DFT results

RbSm₂CuS₄ (Cmcm), wavelength: 225 by HSE06 with independent particles → optical absorption coefficient at 225 nm (HSE06 bands) 60.19 per μm, electronic dielectric constant ε∞ (HSE06, IPA) 5.37